DFT results

DFT (PBEsol) run on SrVZnF6 in P312 finished: E_form = -2.86 eV per atom